Calculated properties

We ran RPBE ΔSCF on r2SCAN+rVV10 geometries on a C atom (bonded to N and 3 C) of intact adsorbed Ta(NtBu)(NEt2)3 on bare Ru(0001) (coverage 0.63 per nm²) (remark: not checked against measurements) and found that its core-level C 1s binding-energy shift (relative to C bonded to N and 3 C in gaseous Ta(NtBu)(NEt2)3, after adding the adsorbate-free surface's work function) is 0.15 eV.
We ran PBEsol on HSE06 geometries on the In_Ga-Li_Ga complex in beta-gallium sesquioxide (C2/m) (charge -1, spin 1/2, on the Ga site with 4 O at a mean 1.84 Å and the Ga site with 6 O at a mean 2.00 Å, about C1 symmetry, nucleus: In with 6 O at 2.06 to 2.21 Å, part of the defect, 2.17 Å from the atom with the most spin) (remark: the isotropic part lacks core polarization) and found that its ¹¹⁵In isotropic hyperfine constant is -110 MHz and its ¹¹⁵In anisotropic HF coupling A_aniso (A∥ = A_iso + 2A_aniso) is -2.12 MHz.
When a Ga atom (bonded to 4 O; 3.60 Å from the defect) at an O vacancy (charge +2; the missing O was bonded to 3 Ga; nearest metals Ga at 1.7 Å, Ga at 2.3 Å, Ga at 2.3 Å, Ga at 3.4 Å and Ga at 3.6 Å) in amorphous mixed oxide of indium, gallium and zinc in the atomic proportions 1:4:1 is calculated with HSE06 on r2SCAN geometries (remark: such values missed their lab check; a learned potential made the glass), the C_Q (e²qQ/h) of ⁷¹Ga is 30.2 MHz.
When the reaction Ir(C2H4)2Cp(g) + 9/16 N2H4(g) → Ir(s) + 7/8 CpH(g) + 7/4 C2H4(g) + 9/8 HCN(g) + 15/16 H2(g) is calculated with optB88-vdW//rev-vdW-DF2 (remark: this method missed its lab check, putting depositions too far uphill), the electronic energy of reaction is 0.95 eV, the Gibbs free energy of reaction at 200 °C and 1 bar partial pressure of each gas is -1.72 eV, the Gibbs free energy of reaction at 300 °C and 1 bar partial pressure of each gas is -2.19 eV and the Gibbs free energy of reaction at 400 °C and 1 bar partial pressure of each gas is -2.66 eV.
We ran r2SCAN molecular dynamics on the recoil ejection of Fe from the surface of bare Fe(100) (kick along the outward normal to the Fe atom, which has 9 Fe-Fe bonds to the surface and is outermost, 0.65 nm² cell at 0 K, one trajectory after a recoil of 5.865 eV) and found that its instantaneous Ek of Fe in the surface-normal direction at 13.22 fs is 5.20 eV, its instantaneous Ek of Fe in the surface-normal direction at 24.24 fs is 4.23 eV, its instantaneous Ek of Fe in the surface-normal direction at 39.38 fs is 3.00 eV, its instantaneous Ek of Fe in the surface-normal direction at 54.33 fs is 2.13 eV, its instantaneous Ek of Fe in the surface-normal direction at 76.26 fs is 1.34 eV and its instantaneous Ek of Fe in the surface-normal direction at 103.95 fs is 0.84 eV.
When an N atom (in C12H33HfN4; bonded to 2 C and Hf; N-C 1.47 Å, N-Hf 2.11 Å) of reacted Hf(NEtMe)4 (turned into C12H33HfN4 (with H from the slab, on O)) on In₂O₃(111) (bixbyite, hydroxylated, bridging OH: 3.4 nm⁻²) (coverage 0.56 per nm²) is calculated with HSE06 ΔSCF on r2SCAN+rVV10 geometries (remark: its lab check passed, but had no case like this; other products may be lower), the N 1s binding energy (referenced to the vacuum level of the adsorbate-free surface, calibrated to one measured line) is 402.64 eV.
We ran r2SCAN on the Taᵢ defect in corundum (aluminum(III) oxide) (net spin 1 μB at charge +4 and 0 μB at charge +3) (remark: the same atoms are lower as another defect; an unsure charge correction) and found that its configuration-coordinate difference ΔQ between the q = +4 and q = +3 equilibrium geometries is 4.32 amu^½ Å and its largest single-atom relaxation between charge states +4 and +3 is 0.75 angstrom.
When the bimolecular gas-phase exchange SnH₂Cl₂ + BH₃ → SnH₃Cl + BH₂Cl is calculated with ωB97X-D3(BJ), the length of the newly formed Sn–H bond in the first product is 1.70 angstrom, the Mayer bond index for the Sn-H bond formed in the first product is 0.94 and the first product's Hirshfeld charge on tin is 0.45 e.
When a Sb atom (in I2Sb; bonded to 2 I, and to O of the surface) of the adsorbed product of the step O-H* + SbI3 → O-SbI2* + HI on (101) face of alpha-cristobalite SiO₂ carrying 4.9 hydroxyls per square nanometre as single silanols (coverage 0.61 per nm²) is calculated with r2SCAN ΔSCF on r2SCAN+rVV10 geometries (remark: not checked against measurements; the product may have lower forms; less sure, as electrons probably drifted into a level that the hole pulls down), the EB(Sb 3d5/2) − EB(Sb 3d5/2 of Sb bonded to 3 I in gas-phase SbI₃) is -0.36 eV and the Sb 3d5/2 core-level shift minus its initial-state part, relative to Sb bonded to 3 I in gas-phase SbI₃ is -0.33 eV.
When substitutional F on the O site in amorphous In-Zn-O (In:Zn = 1:2) (at an O site originally bonded to Zn at 1.92 Å, Zn at 1.99 Å, Zn at 2.08 Å, In at 2.10 Å) is calculated with HSE06 (remark: a learned potential made the glass; not checked against measurements; one site in one model), the Fermi level, counted upwards from the conduction band minimum, at which the ion takes two electrons and parts into a neutral O vacancy and a distant ion (charge +1) is 0.58 eV.
We ran RPBE on r2SCAN geometries on the Moᵢ defect in trinickel silicide (Pm-3m) (remark: not checked against measurements; it pushes an atom of Ni off its site) and found that its heat of solution of Mo from bulk molybdenum is 4.26 eV.
We ran PBEsol on rescaled r2SCAN geometries on an additional Ar atom in a-TaN (in one cell, at the most stable site, with nearby atoms N 2.54, N 2.68, Ta 2.75, Ta 2.76, N 2.81, Ta 2.83, N 2.84, N 2.85, Ta 2.86, N 2.91, Ta 3.25, Ta 3.26, Ta 3.37, Ta 3.45, Ta 3.48 Å away, without zero-point energy) (remark: not checked against measurements; a learned potential made the glass) and found that its E_sol at the most favorable site per atom, from gaseous Ar is 3.02 eV.